the reaction Ru(CH2CHCHCH2)(CO)3* + O* → Ru(CH2CHCHCH)(CO)3* + OH* on Ru(0001)
functional: harmonic transition-state theory on optB88-vdW//rev-vdW-DF2
remark: the same calculation in rev-vdW-DF2 missed its lab check on barriers; a much lower path may exist
log10 of the forward rate constant in site⁻¹ s⁻¹ at 200 °C and unit coverages: -11.5
log10 of the forward rate constant in site⁻¹ s⁻¹ at 300 °C and unit coverages: -7.0
log10 of the forward rate constant in site⁻¹ s⁻¹ at 400 °C and unit coverages: -3.8
log10 of the reverse rate constant in s⁻¹ at 300 °C, per site at unit coverages: -4.0

MoO$_{2}$(C$_{2}$H$_{4}$)F* → MoO$_{2}$F* + C$_{2}$H$_{4}$* on Mo(110)
functional: harmonic transition-state theory on optB88-vdW//rev-vdW-DF2
remark: the same calculation in rev-vdW-DF2 missed its lab check on barriers
log₁₀ of the forward rate constant k$_{f}$ (s⁻¹) at 200 °C: 8.1
log₁₀ of the forward rate constant k$_{f}$ (s⁻¹) at 300 °C: 9.1
log₁₀ of the forward rate constant k$_{f}$ (s⁻¹) at 400 °C: 9.7
log10 of the reverse rate constant in s⁻¹ at 300 °C, per site at unit coverages: 6.0